PtSrBa2 (space group Cmmm) / r2SCAN+rVV10 / field gradient Vzz (Ba) 4.58 ×10²¹ V/m² / field gradient's asymmetry (Ba) 0.46 / quadrupole coupling size (Ba) 26.1 MHz / highest NQR line (Ba) 13.5 MHz / field gradient Vzz (Sr) -7.48 ×10²¹ V/m² / field gradient's asymmetry (Sr) 0.08
CuInZrS3 (space group Cmcm) / DFT-r2SCAN / field gradient Vzz (Cu) -0.28 ×10²¹ V/m² / field gradient's asymmetry (Cu) 0.87 / quadrupole coupling size (Cu) 1.50 MHz / highest NQR line (Cu) 0.842 MHz / field gradient Vzz (In) -1.96 ×10²¹ V/m² / field gradient's asymmetry (In) 0.62
orthorhombic perovskite silver niobium oxide (space group Pbcm) / DFT-r2SCAN / field gradient Vzz (Nb) 3.56 ×10²¹ V/m² / field gradient's asymmetry (Nb) 0.94 / quadrupole coupling size (Nb) 27.5 MHz / highest NQR line (Nb) 4.25 MHz
CeOCl (space group P4/nmm) / r2SCAN+U / field gradient Vzz (O) -0.29 ×10²¹ V/m² / field gradient's asymmetry (O) 0.10 / quadrupole coupling size (O) 0.182 MHz / highest NQR line (O) 0.054 MHz / field gradient Vzz (Cl) -0.72 ×10²¹ V/m² / field gradient's asymmetry (Cl) 0.56
Fe2PbKBr8 (space group C2/m) / r2SCAN+U+rVV10 / field gradient Vzz (Fe) -7.64 ×10²¹ V/m² / field gradient's asymmetry (Fe) 0.57
RbTl2AgBr4 (space group Cmcm) / r2SCAN+rVV10 / field gradient Vzz (Ag) -1.68 ×10²¹ V/m² / field gradient's asymmetry (Ag) 0.37
La3Zn9Al2 (space group Immm) / DFT-r2SCAN / field gradient Vzz (Al) 1.09 ×10²¹ V/m² / field gradient's asymmetry (Al) 0.87 / quadrupole coupling size (Al) 3.85 MHz / highest NQR line (Al) 1.04 MHz
ZnNi5Sb (space group P4/mmm) / DFT-r2SCAN / field gradient Vzz (Zn) -0.91 ×10²¹ V/m² / field gradient's asymmetry (Zn) 0.00 / quadrupole coupling size (Zn) 2.68 MHz / highest NQR line (Zn) 0.803 MHz / field gradient Vzz (Sb) -9.81 ×10²¹ V/m² / field gradient's asymmetry (Sb) 0.00
BaSeHF (space group Amm2) / DFT-r2SCAN / field gradient Vzz (Ba) 15.4 ×10²¹ V/m² / field gradient's asymmetry (Ba) 0.20 / quadrupole coupling size (Ba) 87.8 MHz / highest NQR line (Ba) 44.2 MHz / field gradient Vzz (H) 1.71 ×10²¹ V/m² / field gradient's asymmetry (H) 0.00
InZnAg (space group P3m1) / DFT-r2SCAN / field gradient Vzz (Ag) -1.70 ×10²¹ V/m² / field gradient's asymmetry (Ag) 0.00 / field gradient Vzz (Zn) -3.36 ×10²¹ V/m² / field gradient's asymmetry (Zn) 0.00 / quadrupole coupling size (Zn) 9.91 MHz / highest NQR line (Zn) 2.97 MHz
CdTl2GeTe4 (space group I-42m) / r2SCAN+rVV10 / field gradient Vzz (Tl) -7.15 ×10²¹ V/m² / field gradient's asymmetry (Tl) 0.08 / field gradient Vzz (Cd) -3.10 ×10²¹ V/m² / field gradient's asymmetry (Cd) 0.00 / field gradient Vzz (Ge) 0.40 ×10²¹ V/m² / field gradient's asymmetry (Ge) 0.00
In2Au4La3 (space group C2/m) / DFT-r2SCAN / field gradient Vzz (In) 13.9 ×10²¹ V/m² / field gradient's asymmetry (In) 0.36 / quadrupole coupling size (In) 260 MHz / highest NQR line (In) 42.9 MHz